Computed values

DFT-LDA predicts that LaAuO2 (R-3m) has a calculated lowest direct bandgap of 2.458 eV.